Crystal, System, Method, Remark, Result
neutral Li atom interacting with a neutral Mo atom in vacuum, "b = 0 trajectory on the lowest electronic state found, as a function of relative translational energy", scalar-relativistic Hartree-Fock, not checked against measurements, closest-approach distance at 1000 eV 0.3172 Å; closest-approach distance at 3000 eV 0.1824 Å
amorphous 2:1:1 indium-gallium-zinc oxide, "In atom (bonded to 5 O; 2.84 Å from the defect) at interstitial H (charge -1; as a hydroxyl; nearest metals Zn at 2.5 Å, Zn at 2.6 Å, Ga at 2.7 Å, In at 2.8 Å and Ga at 3.0 Å)", r2SCAN meta-GGA, "not checked against measurements; a learned potential made the glass; the structure isn't a minimum in HSE06; metals trap two of the electrons, and in HSE06 such forms are almost never as stable as charge +1; includes a lasting rearrangement of the glass; without the cell's charged background, about 0.2 eV higher per unit of positive charge; with the core hole its sign may differ", "ΔEB(In 1s, initial state) with respect to the pristine-film In average 0.08 eV; change in the atom's initial-state In 1s binding energy on introducing the defect 0.21 eV"